formula  system  theory  remark  result
reaction CH3CH2I* → C2H5* + I* on Ru(0001) precovered with 2.9 TMM per nm²  1.02 nm² cell, tmm: trimethylenemethane  rev-vdW-DF2  this method missed its lab check on clean surfaces' barriers  ETS − EIS, with the adsorbed reactant as initial state 0.87 eV; reverse barrier height, Eb,rev, from products at infinite separation on the surface 2.27 eV; ETS relative to the gas-phase reactant 0.51 eV
CH3NH2* → CH2NH2* + H* step on a θ-CuAl2(101) slab with mixed Al/Cu termination  -  rev-vdW-DF2  this method missed its lab check  ETS − EIS, with the adsorbed reactant as initial state 1.65 eV; ETS relative to the gas-phase reactant 0.59 eV
surface dissociation AlH(N(CH3)3)* → AlH* + N(CH3)3* on RuAl(110) with Al/Ru termination  -  r²SCAN+rVV10//rev-vdW-DF2  the same calculation in rev-vdW-DF2 missed its lab check; the slab's lower magnetic state isn't used  ETS − EIS, with the adsorbed reactant as initial state 1.25 eV
reaction Ni(acac)2* → Ni(CH3C(O)CHC(CH2)O)(acac)* + H* on Ni/Si-terminated NiSi(111) precovered with 3.9 CH3 per nm²  1.54 nm² cell, acac: acetylacetonate  r²SCAN+rVV10//rev-vdW-DF2  the same calculation in rev-vdW-DF2 missed its lab check on clean surfaces' barriers  ETS − EIS, with the adsorbed reactant as initial state 1.23 eV
formation of Al(CH3)2* and H* from AlH(CH3)2* on the Al/Ni-terminated NiAl(110) slab with PF3 preadsorbed at a surface density of 3.2 nm⁻²  cell cross-section 0.94 nm^2  RPBE//rev-vdW-DF2  -  ETS − EIS, with the adsorbed reactant as initial state 0.05 eV; reverse barrier height, Eb,rev, from products at infinite separation on the surface 0.22 eV; ETS relative to the gas-phase reactant -0.42 eV; ΔETS relative to the clean surface (gas-phase reference for both) 0.59 eV
SiHF3* → SiHF2* + F* on Rh(100)  -  optB88-vdW//rev-vdW-DF2  the same calculation in rev-vdW-DF2 missed its lab check; it probably has a faster way to split; DFT didn't follow the whole path  ETS − EIS, with the adsorbed reactant as initial state 0.73 eV; ETS relative to the gas-phase reactant 0.44 eV
elementary step tmeda* → CH3N(CH2)CH2CH2N(CH3)CH3* + H* on the Co/Si-terminated (110) surface of CoSi2  tmeda: tetramethylethylenediamine  RPBE//rev-vdW-DF2  the reactant is unbound in this method, so this means little  ETS − EIS, with the adsorbed reactant as initial state 0.91 eV
reaction CH3NH2* → CH3* + NH2* on Mo/Si-terminated tetragonal MoSi2(110)  -  RPBE//rev-vdW-DF2  -  ETS − EIS, with the adsorbed reactant as initial state 2.40 eV; ETS relative to the gas-phase reactant 1.71 eV
reaction Ir(C2H4)2(acac)* → Ir(C2H4)2* + acac* on Ir(111) precovered with 7.4 Si per nm²  1.61 nm² cell, acac: acetylacetonate  optB88-vdW//rev-vdW-DF2  the same calculation in rev-vdW-DF2 missed its lab check on clean surfaces' barriers  ETS − EIS, with the adsorbed reactant as initial state 0.31 eV; ETS relative to the gas-phase reactant -2.89 eV
elementary step cyclo[CH2CH2CH2CH2CH2CH2CH2CH]* → cyclo[CH2CH2CH2CH2CH2CH2CHCH]* + H* on the Pt(111) surface  -  r²SCAN+rVV10//rev-vdW-DF2  the same calculation in rev-vdW-DF2 missed its lab check  ETS − EIS, with the adsorbed reactant as initial state 0.51 eV
dissociation of adsorbed Al(C2H5)Cl into Al(C2H5)* and Cl* on Al-terminated Ni2Al3(10-11)  -  optB88-vdW//rev-vdW-DF2  the same calculation in rev-vdW-DF2 missed its lab check  ETS − EIS, with the adsorbed reactant as initial state 0.02 eV
decomposition of surface-bound MoBr4 to surface-bound MoBr3 and Br on Mo(110) with 7.1 coadsorbed CH3 per nm²  cell cross-section 1.12 nm^2  r²SCAN+rVV10//rev-vdW-DF2  the same calculation in rev-vdW-DF2 missed its lab check on clean surfaces' barriers  ETS − EIS, with the adsorbed reactant as initial state 0.42 eV; ETS relative to the gas-phase reactant -1.34 eV